Crystal  Symmetry  Case  Functional  Ionization potential [eV]
H6Na2O6Pt  P-3, trigonal  isolated sheet, 1-layer-thick film  r2SCAN+D3(BJ)  5.21
(100)-oriented Cd3SeTe4Zn2 surface  Imm2, orthorhombic  8.8 Å slab  DFT-PBEsol  5.23